DFT results

| Formula | Space group | Functional | Remark | Maximum zone-center phonon frequency (no LO-TO splitting) [cm^-1] |
|---|---|---|---|---|
| CaAu2In | Fm-3m | PBE | without LO-TO splitting | 184 |